First-principles data

formula  system  theory  remark  d_max(I-Si) within the adsorbate [Å]  internal Si-H bond length of the adsorbate [Å]
SiH2I2 adsorbed on the Cl-precovered (8.0 nm⁻²), Si-terminated (112) surface of tetragonal WSi2  1.24 nm² surface supercell  rev-vdW-DF2  the surface itself rearranges; the layer rearranges into a lower form than its reference; the layer has a lower arrangement that the search missed; may include a further rebuilding of the surface  2.46  1.49